Task: estimate the HSE06 hybrid DFT result for a regular Al-O bond near the interface of amorphous Al2O3 on bixbyite In2O3(001) (0.4 Å into the amorphous Al2O3 from interface 1, total charge 0, reaction: Al-O + H2O → Al-OH + H-O) (remark: one path at one site in one model; the bonds that change differ from those named; an end point may not be fully relaxed; not checked against measurements).
Answer: ETS − E(site⁰) − E(H2O, gas) 1.58 eV and energy change from the isolated neutral site and gaseous H2O to the final state 0.65 eV

Task: estimate the r2SCAN meta-GGA result for a normal Zn-O bond near the amorphous SiO2/amorphous InGaZnO4 interface (model 2) (0.1 Å into the amorphous SiO2 from interface 1, total charge 0, reaction: Zn-O + H2O → Zn-OH + H-O) (remark: one path at one site in one model; not checked against measurements).
Answer: ETS − E(site⁰) − E(H2O, gas) 0.45 eV and energy change from the isolated neutral site and gaseous H2O to the final state -0.21 eV